First-principles data

crystal; space group; theory; effective mass of electrons [m_e]
KLaSn2O6; Fm-3m; DFT-PBE; 0.19